Computed values

r²SCAN+rVV10 gives a neutral cobalt-on-tantalum antisite (Co_Ta) in Al1 Co1 Ir1 Ta1 (P4mm) (32-atom cell) a DOS within ~0.4 eV of EF of 0.566 states/eV per atom. r2SCAN predicts that S substituting for Cl in MgO8Cl2 (P21/c) (1 in 8) has a total magnetization of the cell of 1 μ_B and a maximum site-projected spin moment of 0.500 μ_B. r2SCAN gives Li substituting for Mg (site 2 of 2) in Mg2ScWO6 (R3) (1 in 8) a DOS within ~0.4 eV of EF of 0.495 states/eV per atom. BEEF-vdW gives a substitutional arsenic impurity at the tungsten site (As_W) in nickel tungsten oxide (NiWO₄) (P2/c) (12.5% As) (remark: not the ground state) a total magnetization of the cell of 15.06 μ_B and a maximum site-projected spin moment of 1.534 μ_B. r2SCAN predicts that a thin film exposing the (112̄0) face of C2 Ta2 V1 (about 9 Å thick (on the ordered crystal's own axes), with Ti for the outermost Ta) has a WF of 3.25 eV. PBEsol predicts that a substitutional rubidium impurity at the barium site (Rb_Ba) in Ba1 O5 Pr2 Zn1 (I4/mcm) (1 in 4) has a length of lattice vector a of 6.665 Å, a c lattice constant of 11.48 Å, a mean dopant–neighbour distance over the 10 closest atoms of 2.967 Å and a ΔV/V (per-atom volumes) of -0.110 %. r2SCAN predicts that a substitutional mercury impurity at the gold site (Hg_Au) (site 2 of 2) in Au2 Ba6 Ir1 Pt1 (R3) (25% Hg) has a DOS within ~0.4 eV of EF of 0.650 states/eV per atom. HISS predicts that a (101)-oriented surface of Ta5 W4 Zn1 (P4/mmm) (9.5 Å film) has a WF of 3.93 eV. rVV10 predicts that a substitutional antimony impurity at the selenium site (Sb_Se) in O5 Pd1 Se2 (C2/c) (1 in 8) has a theoretical widest band gap in the vicinity of the Fermi level of 0.874 eV and a theoretical energy of the lowest unoccupied state relative to the highest occupied state of 0.022 eV. optB86b-vdW gives a neutral copper-on-tin antisite (Cu_Sn) (next to 3 Au and 3 In) in Au1 Cu1 In2 Sn4 (P3m1) (32-atom cell) a DOS within ~0.4 eV of EF of 0.468 states/eV per atom. PBEsol gives a neutral Se vacancy in a sheet of SnZnSeTe (36-atom cell, from the pure elements) (remark: doubtful) an energy of formation of 2.94 eV. r2SCAN gives Br1 C19 Si20 (P3m1) a maximum site-projected spin moment of 0.163 μ_B. r2SCAN predicts that Ca1 Ir2 Nb1 Ti1 (I4̄m2) has a length of lattice vector a of 4.360 Å and a c lattice constant of 10.53 Å. PBEsol gives the neutral hydrogen interstitial (Hᵢ) in Ag8 Ni1 (I4/mmm) (27-atom cell) a DOS within ~0.4 eV of EF of 0.334 states/eV per atom. HSE06 predicts that SrMgGa4 (P-6m2) (remark: doubtful: it includes the strain energy of another functional's geometry) has a formation energy from the elements of -0.34 eV/atom. PET-MAD-S 1.6+D3(BJ) (machine-learned potential) predicts that Ca1 Ir1 Y1 (F4̄3m) (remark: without LO-TO splitting) has a maximum zone-center phonon frequency (no LO-TO splitting) of 208 1/cm. optPBE-vdW gives a neutral cesium vacancy (V_Cs) in Cs1 Li1 Mg1 S2 (I4̄m2) (25-atom cell, from the pure elements) (remark: doubtful: it includes the strain energy of another functional's geometry) an energy of formation of 3.91 eV. SCAN predicts that the (100) surface of Li2RaSnSe4 (I-42m) (10.7 Å film) has a valence band maximum below the vacuum level of 6.13 eV. r2SCAN predicts that the (010) surface of Ba3Cu2O5 (Immm) (6.1 Å film) has an average nearest-neighbor distance ⟨dNN⟩ of 2.134 Å, a z_max − z_min of the slab's atomic positions of 4.310 Å and a shortest interatomic distance d_min of 1.866 Å. rVV10 gives a two-dimensional (2D) nanosheet of germanium monophosphide (GeP) (R3̄m) (1 layer) a cleaving energy of 0.39 J/m². PBEsol predicts that La1 Pd4 Sn2 (I4/mcm) has an incompressibility of 130 GPa. HSE06 gives a substitutional carbon impurity at the sulfur site (C_S) in niobium(II) sulfide (NbS) (P3̄m1) (1 in 18) a DOS within ~0.4 eV of EF of 0.488 states/eV per atom. HSE06 gives a thin film exposing the (112̄0) face of C1 Mn2 Zn1 (about 8 Å thick (on the ordered crystal's own axes), with Cr for the outermost Mn) a net magnetic moment μ of 1.48 μ_B/atom. HISS predicts that ordered Mg₀.₅Zn₀.₅S (Pnma) has a theoretical smallest direct gap of 4.259 eV. HSE06+D3(BJ) predicts that neutral interstitial gold (Auᵢ) in Au1 Br2 Se6 (P1̄) (27-atom cell, from the pure elements) (remark: doubtful: it includes the strain energy of another functional's geometry) has an energy of formation of 0.59 eV. PBEsol predicts that a thin film exposing the (001) face of In8 Mg1 (about 10 Å thick) (remark: doubtful) has a DOS within ~0.2 eV of EF of 0.388 states/eV per atom. PBEsol gives a substitutional silicon impurity at the oxygen site (Si_O) in barium tungsten oxide (BaWO₄) (C2/c) (1 in 16) a substitution energy E_sub of 7.08 eV. SevenNet-l3i5 (machine-learned potential) gives a (101)-oriented surface of Cr1 V8 (I4/mmm) (8.4 Å film) a surface energy of 2.81 J/m². r2SCAN gives Ni1 Si3 Sr1 (I4mm) a theoretical VBM–CBM gap of 0.00 eV. LDA predicts that a (010)-oriented surface of Cs2 Sb1 Tl1 (P2₁/m) (4.7 Å film) (remark: doubtful: it includes the strain energy of another functional's geometry) has a surface energy of 0.24 J/m². HSE06 predicts that a (100)-oriented surface of In4 Sn1 Te5 (I4/mmm) (8.8 Å film) has a DOS within ~0.2 eV of EF of 0.336 states/eV per atom. HSE06 gives Cr1 Pd3 Pt12 (P4/mmm) a DOS within ~0.4 eV of EF of 0.744 states/eV per atom, a spin polarization around the Fermi energy of -38.41 % and a maximum site-projected spin moment of 3.330 μ_B.